Computed values

Co₃Ge (space group Pm3̄m) was studied in HSE12s, where its magnetic moment equals 1.3 μB/atom.